Relaxed structures from a DFT study of a free-standing 1.78 nm thick (001) film of TiSi2 (Cmcm); 10 atomic layers

They can include metastable forms, forms that only their symmetry keeps from distorting, and reference structures, such as a clean host or a free molecule. Many lattices were held, and may come from another functional.

A film (20 Si and 10 Ti atoms), relaxed in PBEsol:
30
Lattice="3.5282 0 0 1.7641 6.7629 0 0 0 31" pbc="T T F"
Si 1.764 0.638 7.421
Si 3.528 3.393 7.513
Ti 1.764 5.4 7.616
Si 1.764 3.371 9.21
Ti 3.528 1.366 9.286
Si 3.528 5.977 9.307
Si 3.528 3.375 11.035
Si 1.764 0.822 11.067
Ti 1.764 5.374 11.088
Si 1.764 3.392 12.817
Si 3.528 5.974 12.842
Ti 3.528 1.39 12.85
Si 1.764 0.807 14.618
Si 3.528 3.376 14.608
Ti 1.764 5.373 14.615
Ti 3.528 1.39 16.385
Si 1.764 3.386 16.392
Si 3.528 5.956 16.382
Ti 1.764 5.373 18.15
Si 1.764 0.789 18.158
Si 3.528 3.371 18.183
Ti 3.528 1.388 19.912
Si 3.528 5.941 19.933
Si 1.764 3.388 19.965
Si 1.764 0.786 21.693
Ti 1.764 5.397 21.714
Si 3.528 3.392 21.79
Ti 3.528 1.363 23.384
Si 1.764 3.37 23.487
Si 3.528 6.125 23.579

A film (20 Si and 10 Ti atoms), relaxed in r2SCAN:
30
Lattice="3.5282 0 0 1.7641 6.7629 0 0 0 31" pbc="T T F"
Si 1.764 0.613 7.375
Si 3.528 3.395 7.49
Ti 1.764 5.391 7.575
Ti 3.528 1.366 9.248
Si 1.764 3.373 9.182
Si 3.528 5.995 9.274
Si 1.764 0.804 11.044
Si 3.528 3.37 11.018
Ti 1.764 5.369 11.062
Ti 3.528 1.391 12.835
Si 1.764 3.389 12.806
Si 3.528 5.986 12.827
Si 1.764 0.787 14.612
Si 3.528 3.375 14.605
Ti 1.764 5.37 14.61
Ti 3.528 1.393 16.39
Si 1.764 3.388 16.395
Si 3.528 5.976 16.388
Si 1.764 0.777 18.173
Si 3.528 3.374 18.194
Ti 1.764 5.372 18.165
Ti 3.528 1.394 19.938
Si 1.764 3.393 19.982
Si 3.528 5.959 19.956
Si 1.764 0.768 21.726
Si 3.528 3.39 21.818
Ti 1.764 5.397 21.752
Ti 3.528 1.372 23.425
Si 1.764 3.368 23.51
Si 3.528 6.15 23.625
